DFT results

compound & symmetry & case & experimental value & functional & remark & result \\
\hline
ZnSnSb2 & I-42d & In substituting for Sn, 1 in 8 & - & r2SCAN meta-GGA & - & substitution energy E_sub -0.15 eV \\
rutile TiO2 & P4_2/mnm, #136 & - & band gap 3.0 eV (rutile) & HSE06 hybrid DFT & - & calculated widest DOS gap near the Fermi level EF 3.432 eV; calculated energy of the lowest unoccupied state relative to the highest occupied state 3.432 eV \\
orthorhombic titanium vanadium oxide Ti2VO6(100) surface & Pnnm, #58 & 9.3 Å film & - & HSE12s & - & magnetization M 0.11 Bohr magnetons per atom \\
AgCu2O4 & C2/c & F substituting for O, 1 in 16 & - & DFT-LDA & doubtful: it includes the strain energy of another functional's geometry & substitution energy E_sub -1.08 eV \\
rhombohedral sodium silver fluoride NaAgF6 & R-3, #148 & neutral vacant F site, 32-atom cell & - & HSE06 hybrid DFT & - & calculated widest DOS gap near the Fermi level EF 2.813 eV; calculated energy of the lowest unoccupied state relative to the highest occupied state 2.813 eV; net spin magnetisation per cell 1 μ_B; largest atomic spin magnetic moment 0.503 μ_B \\
Hf3ZrTi4Mn4Ru4 & P-43m & - & - & DFT (PBEsol) & - & mean atomic volume 14.7 Å^3/atom \\
InSeS & P21/c & - & - & HISS & - & calculated widest DOS gap near the Fermi level EF 2.514 eV; calculated energy of the lowest unoccupied state relative to the highest occupied state 2.514 eV \\
tetragonal calcium palladium gallium antimonide Ca2Pd4Ga3Sb & P-4m2, #115 & neutral Ca-on-Pd antisite defect (site 1 of 3), 30-atom cell & - & r2SCAN meta-GGA & - & N(E) within ~0.4 eV of EF 0.418 states/eV per atom \\
SrAg2BiF8 & P-1 & - & - & HISS & - & N(E) within ~0.4 eV of EF 0.405 states/eV per atom \\
SrV2O5 & P21/m & Rb substituting for Sr, 1 in 4 & - & HSE06 hybrid DFT & doubtful & calculated widest DOS gap near the Fermi level EF 2.407 eV; net spin magnetisation per cell 0.000 μ_B; largest atomic spin magnetic moment 1.001 μ_B \\
AgCd2AlS4 & I-42m & (100) surface, 11.5 Å film & - & HSE06 hybrid DFT & - & E_vac − E_VBM 6.98 eV \\
Zr4V3N7 & R3m & - & - & SOGGA11 & doubtful: it includes the strain energy of another functional's geometry & enthalpy of formation -1.44 eV per atom \\
α-V2O5 & Pmmn, #59 & Ge substitutional on O (1-fold site), 1 in 20 & - & DFT (PBEsol) & doubtful & substitution energy E_sub 2.45 eV \\
tetragonal intermetallic IrPd8(001) surface & I4/mmm, #139 & 5.8 Å film & - & SevenNet-0 (machine-learned potential) & - & surface energy σ 1.50 J m⁻² \\
monoclinic FeNaGe2O6(001) surface & C2/c, #15 & 5.3 Å film & - & WC & not the ground state & CBM depth below vacuum 5.87 eV \\
tetragonal vanadium hafnium tantalum oxide VHfTaO6 & P4_2nm, #102 & - & - & CHGNet 0.3.0 (machine-learned potential) & - & minimum optical phonon frequency ω_min at the Γ point (imaginary modes negative) 49.59 cm-1 \\
monoclinic intermetallic ZrTi2Nb6(110) surface & C2/m, #12 & 8.3 Å film & - & EV93 & - & calculated VBM–CBM gap 0.00 eV \\
monoclinic ordered InGaS1.5Se1.5(100) surface & C2, #5 & 19.0 Å film & - & DFT (PBEsol) & - & E_vac − E_VBM 5.80 eV \\
cubic NiBa2SbO6 & Fm-3m, #225 & - & - & DFT (PBEsol) & - & N(E) within ~0.4 eV of EF 0.348 states/eV per atom \\
trigonal intermetallic Sr2AuIn6 & P-3, #147 & neutral vacant In site, 27-atom cell, from the pure elements & - & HSE06 hybrid DFT & doubtful: it includes the strain energy of another functional's geometry & ΔEf 0.82 eV \\
Mg3Y3Ir2Au & P-62m & - & - & PET-MAD-S 1.6 (machine-learned potential) & - & G_VRH 33.64 GPa; E_Hill 89.35 GPa; c11 122.0 GPa; c12 58.29 GPa; c13 75.83 GPa; c33 116.9 GPa \\
monoclinic intermetallic Ca2Pd2Ga(100) surface & C2/c, #15 & 4.8 Å film & - & HSE06 hybrid DFT & - & calculated VBM–CBM gap 0.00 eV \\
tetragonal intermetallic TaPt(101) surface & P4/mmm, #123 & 18.4 Å film & - & r2SCAN+SOC & - & workfunction 4.90 eV \\
rhombohedral HfCuNS & R-3m, #166 & - & - & DFT (PBEsol) & without LO-TO splitting & highest phonon wavenumber at q = 0 (without LO–TO splitting) 589 cm-1 \\
triclinic rubidium indium sulfide Rb4In2S5 & P-1, #2 & Tl substitutional on In (site 2 of 2), 1 in 8 & - & HSE06 hybrid DFT & - & calculated widest DOS gap near the Fermi level EF 2.916 eV; calculated energy of the lowest unoccupied state relative to the highest occupied state 2.916 eV \\
cubic Ge3P4 & P-43m, #215 & In substitutional on Ge, 1 in 24 & - & DFT (PBEsol) & - & substitution energy E_sub 0.48 eV \\
tetragonal aluminum antimonide AlSb(100) surface & P4_2/mnm, #136 & 11.2 Å film & AlSb (phase not stated): ionisation energy 5.22 eV (photothreshold) & r2SCAN meta-GGA & - & E_vac − E_VBM 5.22 eV \\
hafnium cobalt boride Hf2Co6B & - & (111)-oriented slab, about 9 Å thick (on the ordered crystal's own axes), with Fe for the outermost Co & - & HSE06 hybrid DFT & - & N(E) within ~0.2 eV of EF 0.250 states/eV per atom; spin polarisation near the Fermi level -47.02 %; largest atomic spin magnetic moment 2.831 μ_B \\
cubic intermetallic Cr3Al & Pm-3n, #223 & - & - & HSE06 hybrid DFT & - & N(E) within ~0.4 eV of EF 0.523 states/eV per atom \\
tetragonal intermetallic TiVMo6 & P4/mmm, #123 & - & - & PBEsol+DMFT & - & largest persistent d-electron local moment in the paramagnet 0.061 μ_B; largest instantaneous d-shell magnetic moment 1.822 μ_B \\
Gd3CuO6 & P-1 & (110) surface, 5.9 Å film & - & PBEsol+DMFT & - & largest persistent d-electron local moment in the paramagnet 0.024 μ_B; largest instantaneous d-shell magnetic moment 0.810 μ_B \\
orthorhombic intermetallic Au3Sn2(100) surface & Fdd2, #43 & 8.6 Å film & - & DFT (PBEsol) & - & calculated VBM–CBM gap 0.00 eV \\